Calculated properties

According to DFT (r2SCAN), a Zn atom (bonded to 4 O; 2.19 Å from the defect) at an O vacancy (charge 0; the missing O was bonded to 1 In and 3 Zn; nearest metals In at 1.6 Å, Zn at 1.8 Å, Zn at 2.2 Å, Zn at 2.6 Å and In at 3.2 Å) in InGaZnO4 in the amorphous phase (remark: not checked against measurements; a learned potential made the glass; with the core hole its sign may differ) has a ΔE_B(Zn 1s, initial state) with respect to the pristine-film Zn average of 0.29 eV and a Zn 1s BE shift (initial state only, same atom, defective minus pristine) of 0.81 eV.